DFT results

Calculations on Ba4BiTaO8 (Cmmm) with r2SCAN+D3(BJ) yield a lowest optical phonon at the zone centre (negative if imaginary) of -95.03 cm⁻¹, a mean electronic relative permittivity of 4.554 and a long-wavelength refractive index (mean over directions) of 2.134. With PBEsol+D3, we obtain for ordered Cs1.5Na1.5P (R-3m) a hole mass (harmonic mean over directions) of 1.487 m_e. With r2SCAN, we obtain for Zr4Nb3 (I4/mmm) a density of 7.389 g/cm³, a mean distance to the nearest neighbour of 2.962 Å, a lattice constant a of 3.461 Å, a lattice constant c of 24.15 Å and a mean distance from the Zr site to its 8 nearest neighbours of 3.018 Å. With r2SCAN, we obtain for Pt3Al (Pm-3m) (ε_[111] = -1.5%, uniaxial) a computed band gap of 0.00 eV. Calculations on Be4Se3O (P-43m) (ε_[110] = +2%, uniaxial) with r2SCAN yield a lowest optical phonon at the zone centre (negative if imaginary) of 152.7 cm⁻¹, a mean electronic relative permittivity of 5.471 and a long-wavelength refractive index (mean over directions) of 2.339. Calculations on InAl3P3As (Pmm2) (+0.75% biaxial strain in the (001) plane) with PBEsol (remark: without LO-TO splitting) yield a highest zone-center phonon frequency of 432 cm⁻¹. With PET-OMAD-S (machine-learned potential), we obtain for La2RuP (Amm2) (remark: doubtful: it relaxed to a cell whose proportions differ from the given one's by over 8%) a volume of 23.5 Å³ per atom. With PBEsol+DMFT, we obtain for HfVS2Te2 (P-3m1) a largest lasting moment of a d shell in the paramagnet of 1.813 μB, a largest instantaneous moment of a d shell of 2.313 μB and a mass enhancement of the quasiparticles of 3.102. Calculations on Zn4SSe2Te (R3m) with Stillinger-Weber (force field) yield a shear modulus (Hill average) of 36.11 GPa, a Young's modulus (Hill average) of 95.32 GPa, an elastic constant C11 of 153.4 GPa, an elastic constant C12 of 71.65 GPa, an elastic constant C13 of 55.56 GPa and an elastic constant C33 of 128.1 GPa. Calculations on MgTiN2 (R-3m) with PBEsol yield a lowest optical phonon at the zone centre (negative if imaginary) of 41.95 cm⁻¹. With PET-OMAD-S (machine-learned potential), we obtain for CsNa2LaCl6 (R3) a formation energy of -1.98 eV per atom. Calculations on Sn3SeS5 (R3) with HSE06+D3(BJ) yield a computed smallest direct gap of 2.222 eV. With PBEsol, we obtain for MgCdZn2S4 (R3m) (remark: doubtful) a mean lattice thermal conductivity at 300 K of 8.273 W/(m K), a lattice thermal conductivity along the c axis at 300 K of 4.385 W/(m K) and a mean lattice thermal conductivity at 300 K with a single isotope of each element of 8.635 W/(m K). With r2SCAN, we obtain for Y2Mn3RuSi4 (C222) a volume of 16.1 Å³ per atom. Calculations on Sr3Sc2O5S (P4/mmm) with r2SCAN+D3(BJ) (remark: without LO-TO splitting) yield a highest zone-center phonon frequency of 751 cm⁻¹. Calculations on TaNbCu2Si4 (P4mm) with r2SCAN yield a density of states within about 0.2 eV of the Fermi level of 0.164 states/eV per atom.